With PET-OMat-S (machine-learned potential), we obtain for a (101) slab of CsMn2P2 (I4/mmm, no. 139) (3.6-Å-thick slab) a γ_surf of 0.8 J m-2. Calculations on a (11-20) slab of Na3ClI2 (P-3m1, no. 164) (8.8-Å-thick slab) with WC (remark: doubtful: it includes the strain energy of another functional's geometry) yield a γ_surf of 0.2 J m-2. Calculations on a (10-10) slab of WAl5 (P6_322, no. 182) (12.6-Å-thick slab) with LDA yield a γ_surf of 2.3 J m-2. With PET-OMat-S (machine-learned potential), we obtain for the (110) surface of Li3Sb (Fm-3m) (9.3 Å film) a γ_surf of 0.5 J m-2.